Formula & Symmetry & Method & Result \\
\hline
tetraborane & P2$_1$/c & r2SCAN+rVV10 & mean Bader charge (B) 1.52 e; mean Bader charge (H) -0.61 e \\
NiRhPt & I4mm & DFT (r2SCAN) & site moments (Ni) 1.06 μB; site moments (Rh) 0.97 μB; site moments (Pt) 0.34 μB \\
BiAlSeCl$_4$ & I$\bar{4}$ & hybrid DFT (HSE06) & calculated least direct gap 3.44 eV; calculated band gap with spin-orbit coupling 2.16 eV; calculated least direct gap with spin-orbit coupling 2.19 eV \\
Ca$_2$YbAsCl$_3$ & P4/mmm & r2SCAN+rVV10 & volume 26.3 Å³ per atom \\
C$_{15}$H$_{18}$N$_2$O$_4$S & P$\bar{1}$ & r2SCAN+rVV10 & formation energy -0.23 eV per atom \\
BaCaAg$_3$ intermetallic & Cmcm & DFT (r2SCAN) & states at the Fermi level 0.48 per eV per atom \\
La$_7$NBr$_{12}$ & R$\bar{3}$ & r2SCAN+rVV10 & nearest neighbours (La–N) 2.59 Å; nearest neighbours (La–Br) 3.00 Å \\
iridium gold boride Ir$_4$Au$_2$B$_3$ & Amm2 & DFT (r2SCAN) & elastic constant (C11) 510 GPa; elastic constant (C12) 157 GPa; elastic constant (C13) 165 GPa; elastic constant (C22) 466 GPa; elastic constant (C23) 171 GPa; elastic constant (C33) 323 GPa \\